{"compound": "4H-SiC", "system": "sulfur on the carbon site, 4H structure, h site of the C sublattice, 1 × 10^20 charge-neutral defects per cm³", "method": "HSE06 (partly with r²SCAN force constants) + T-matrix and Boltzmann transport", "remark": "the same calculation in r2SCAN missed its lab check; from a small supercell, whose images affect the defect strongly", "mean phonon-defect scattering rate from the force-constant change alone (2 THz) [ns⁻¹]": 0.11, "mean phonon-defect scattering rate from the force-constant change alone (3 THz) [ns⁻¹]": 0.64, "mean phonon-defect scattering rate from the force-constant change alone (4 THz) [ns⁻¹]": 2.4, "mean phonon-defect scattering rate from the force-constant change alone (6 THz) [ns⁻¹]": 20, "mean phonon-defect scattering rate from the force-constant change alone (8 THz) [ns⁻¹]": 100, "mean phonon-defect scattering rate from the force-constant change alone (12 THz) [ns⁻¹]": 94}